DFT results

Task: estimate the DFT-PBEsol result for AlKSe₂ (space group I-42d).
Answer: ΔH_f -1.08 eV atom⁻¹

Q: What does DFT-PBEsol give for SnNi₄Ag (space group F-43m)?
A: The bulk modulus K is 167 GPa.